First-principles data

| Crystal | Symmetry | System | Theory | Remark | Result |
|---|---|---|---|---|---|
| Zr2AuB2 | No. 65 | - | HSE06 | - | DOS within ~0.4 eV of EF 0.382 states/eV per atom |
| Sr2CaNi7B2 | No. 12 | Cu dopant on a Ni site (6-fold site), 1/21 substitution | BEEF-vdW | - | DOS within ~0.4 eV of EF 0.375 states/eV per atom |
| MgZrIrCo | No. 216 | - | r²SCAN | - | DOS within ~0.4 eV of EF 0.355 states/eV per atom |
| Zr3Ti3GaSb2 | No. 189 | Bi dopant on a Sb site, 1/6 substitution | MS0 | - | DOS within ~0.4 eV of EF 0.521 states/eV per atom |
| Cr3Ge | Pm-3n | - | HSE06 | - | DOS within ~0.4 eV of EF 0.528 states/eV per atom |
| Ba3Ir4Ge16 | No. 69 | - | MGGAC | - | DOS within ~0.4 eV of EF 0.413 states/eV per atom |
| Sc8As3SeS4 | No. 166 | Sn dopant on an As site, 1/6 substitution | r²SCAN+SOC | - | DOS within ~0.4 eV of EF 0.411 states/eV per atom |
| Co2ZnSi | No. 225 | - | r²SCAN | - | DOS within ~0.4 eV of EF 0.570 states/eV per atom |
| SrNi2Mg3 | No. 191 | - | HSE06 | - | DOS within ~0.4 eV of EF 0.415 states/eV per atom; G_Hill 27.67 GPa; Hill-averaged Young's modulus 70.07 GPa; elastic stiffness constant C11 77.00 GPa; elastic stiffness constant C12 26.59 GPa; elastic stiffness constant C13 38.62 GPa |
| Mg3Pd4Al2 | No. 164 | Cd dopant on a Pd site (8-fold site), 1/16 substitution | r²SCAN | - | DOS within ~0.4 eV of EF 0.328 states/eV per atom |
| Ag3PdZn2Si4 | No. 5 | - | HSE12 | - | DOS within ~0.4 eV of EF 0.240 states/eV per atom |
| Mg5Sn2 | No. 15 | neutral vacant Sn site, periodic cell with 28 atoms | LDA | - | DOS within ~0.4 eV of EF 0.358 states/eV per atom |
| Ta3W2Fe | No. 123 | Al dopant on a Fe site, 1/4 substitution | r²SCAN+rVV10 | - | DOS within ~0.4 eV of EF 0.668 states/eV per atom; spin polarization near the Fermi level 10.30 %; net spin magnetization integrated over the cell 3.233 Bohr magnetons; maximum site-projected spin moment 2.108 Bohr magnetons |
| Sc2IrAl | No. 225 | neutral vacant Sc site, periodic cell with 32 atoms | HSE03 | - | DOS within ~0.4 eV of EF 0.447 states/eV per atom |
| MoRu4Ni3 | No. 25 | - | rev-vdW-DF2 | - | DOS within ~0.4 eV of EF 1.173 states/eV per atom |
| LaN2 | No. 139 | C dopant on a N site, C doping level: 2.5% | HSE03 | doubtful: the cells may differ in a second way, such as a distortion that only some of them made, so their differences needn't come from the stated change | DOS within ~0.4 eV of EF 0.412 states/eV per atom |
| V3Pd2 | No. 139 | neutral vacant vanadium site (8-fold site), periodic cell with 25 atoms | PBEsol | - | DOS within ~0.4 eV of EF 0.912 states/eV per atom |
| Ti2Si2MoC5 | No. 156 | - | WC | - | DOS within ~0.4 eV of EF 0.324 states/eV per atom |
| TiMoSe2Te2 | No. 156 | P dopant on a Se site (site 4 of 4), 1/12 substitution | r²SCAN+rVV10 | - | DOS within ~0.4 eV of EF 0.452 states/eV per atom |
| Cd4SnSTe2Se2 | C2/m | - | MS-B86bl | - | DOS within ~0.4 eV of EF 0.139 states/eV per atom |
| LuFe2Si2 | No. 139 | neutral vacant Si site, periodic cell with 25 atoms | r²SCAN | doubtful | DOS within ~0.4 eV of EF 0.575 states/eV per atom; spin polarization near the Fermi level 9.80 %; net spin magnetization integrated over the cell 3.296 Bohr magnetons; maximum site-projected spin moment 2.290 Bohr magnetons |
| MAX-phase Ti2GaC | - | Pb dopant on a Ti site, 1/16 substitution | r²SCAN | - | DOS within ~0.4 eV of EF 0.352 states/eV per atom |
| HfMoN | No. 129 | Zr dopant on a Hf site, Zr doping level: 25% | r²SCAN | - | DOS within ~0.4 eV of EF 0.377 states/eV per atom |
| In3AlN3As | No. 6 | neutral vacant In site (site 3 of 3), periodic cell with 32 atoms | PBEsol | - | DOS within ~0.4 eV of EF 0.211 states/eV per atom |
| Rb2Sc2Bi2Se | I4/mmm | neutral O interstitial, 35-atom cell | r²SCAN | - | DOS within ~0.4 eV of EF 0.181 states/eV per atom |
| Mg2WRh3 | No. 123 | Sn dopant on a Mg site, 1/8 substitution | r²SCAN | - | DOS within ~0.4 eV of EF 0.524 states/eV per atom |
| Nb3AsSe3 | No. 176 | Sb dopant on an As site, 1/4 substitution | r²SCAN | - | DOS within ~0.4 eV of EF 0.444 states/eV per atom |
| Hf2CSe | No. 160 | Zr dopant on a Hf site (site 1 of 2), 1/14 substitution | PBEsol | - | DOS within ~0.4 eV of EF 0.167 states/eV per atom |
| Pd9CuZn2 | P4/mmm | Ga substituting for Zn, 1 in 8 | PBEsol | - | DOS within ~0.4 eV of EF 0.843 states/eV per atom |
| Ti6PtAu | No. 200 | Pd dopant on an Au site, 1/4 substitution | r²SCAN | - | DOS within ~0.4 eV of EF 1.125 states/eV per atom |
| TiNi12Sb3 | No. 123 | - | r²SCAN+rVV10 | - | DOS within ~0.4 eV of EF 0.647 states/eV per atom |
| Ti8PdSi2Sb4 | C2 | neutral Si interstitial, 30-atom cell | r²SCAN | - | DOS within ~0.4 eV of EF 0.690 states/eV per atom |